Computed values

hydroxylated α-Al₂O₃(0001) surface (15.3 bridging OH/nm²), etch step *Al + *OH + HF(g) + H2O(g) → *Al-F + H2O(g) + H2O(g) (HF turning OH into H2O, with H2O as the proton's relay), 1.37 nm² surface cell by ωB97M-V//r²SCAN+rVV10 (remark: not checked against measurements; a lower path may exist; a surface atom is also pulled from its site) => activation barrier (from the adsorbed state) 1.57 eV, transition-state energy (relative to the separated reactants) 0.35 eV, reverse barrier (from the adsorbed products) 0.38 eV
NH2 adsorbed on GaN(10-10), with one OH on each top Ga and one H on each top N, coverage 1.01 per nm², intact by ωB97M-V//r²SCAN+rVV10 (remark: not checked against measurements) => adsorption energy (negative if bound) -0.46 eV
amorphous GaZnO_x (Ga/Zn = 1/2), O atom (bonded to 3 Zn; 3.26 Å from the defect) at interstitial H (charge +1; as a hydroxyl; nearest metals Zn at 2.3 Å, Zn at 2.4 Å, Ga at 2.6 Å, Zn at 2.7 Å and Zn at 3.1 Å) by r²SCAN (remark: not checked against measurements; a learned potential made the glass; includes a lasting rearrangement of the glass; without the cell's charged background, about 0.2 eV higher per unit of positive charge; with the core hole its sign may differ) => initial-state O 1s binding-energy shift (relative to its element's mean in the defect-free film) -0.50 eV, initial-state O 1s binding-energy shift (relative to the same atom without the defect) 0.00 eV
clean MgO(100) surface, ordered monolayer of the sulfonic acid C18H38O3S (R-SO3H → RSO3* + H*, R = octadecyl, H* on a surface anion), Γ = 3.25 molecules nm⁻², 2/cell by r²SCAN+rVV10 on rev-vdW-DF2 geometries (remark: not checked against measurements) => reaction energy per molecule (from the uncoated surface and the gas, negative if favourable) -3.70 eV
amorphous HfO₂ surface with an OH density of 6.7 nm⁻², reaction O-AlMe2* + H2O → O-AlMe(OH)* + CH4 (co-reactant's ligand exchange; following O-H* + AlMe3 → O-AlMe2* + CH4; the grafted Al is bonded to one O and one OH of the surface), 1.19 nm² surface cell by ωB97M-V//r²SCAN+rVV10 (remark: r2SCAN+rVV10 missed its lab check on barriers; a higher saddle may lie on the way; one patch of a glass that a learned potential made; the barrier may be largely the molecule's release from another site) => activation barrier (largest rise from a minimum to a saddle) 1.03 eV, transition-state energy (relative to the separated reactants) 0.30 eV, overall barrier (largest rise from any state to a later one, desorption included) 1.03 eV
α-cristobalite SiO2(101) with 4.9 single silanols per nm², C atom (in CH3O3Zn; bonded to 3 H and O) of the adsorbed product of the step O-ZnMe* + O3 → O-Zn(OOOMe)* (earlier: ZnMe2 binds at O-H and loses Me as CH4), coverage 0.61 per nm² by HSE06 ΔSCF on r²SCAN+rVV10 geometries (remark: its lab check passed, but had no case like this; the product may have lower forms) => core-level C 1s binding energy (from the vacuum level of the adsorbate-free surface, calibrated to one measured line) 292.55 eV
Si dangling bond bonded to two O atoms and one Si atom near the interface between SiO₂ and Si(111), 1.4 Å into the amorphous SiO2 from interface 1, total charge 0, reaction: Si• + HCl → Si-Cl + H by r²SCAN (remark: one path at one site in one model; the released atom ends up bonded, not free; the start was held apart, and is no minimum; the path dips below its start; not checked against measurements) => reaction energy (final less initial state) -1.32 eV
amorphous Si3N4 with 4.3 NH2 and 4.3 NH per nm², etch step (*N)3Si(OH) + H2O(g) + H2O(g) → (*N)2Si(OH)2 + *NH + H2O(g) (H2O breaking the Si-N back bond, with a second H2O as the proton's relay), at the Si that starts bonded to O at 1.65, N at 1.73, N at 1.78 and N at 1.79 Å, whose 1.78 Å bond breaks, 1.16 nm² cell by r²SCAN+rVV10 (remark: one patch of a glass that a learned potential made; one site of one small amorphous model; the surface is metastable, as it has a lower form) => highest occupied level of the slab (before the step, relative to vacuum) -4.58 eV, lowest unoccupied level of the slab (before the step, relative to vacuum) -0.79 eV, change in the cell's outward dipole (at the transition state, from the surface before the step) -0.11 e Å, Hirshfeld charge of the reacting N atom (at the transition state) -0.30 e